| Compound | Space group | Functional | Atomic volume [Å^3/atom] |
|---|---|---|---|
| Ti3RuCoCu | I4/mmm | PET-OMat-S (machine-learned potential) | 14.2 |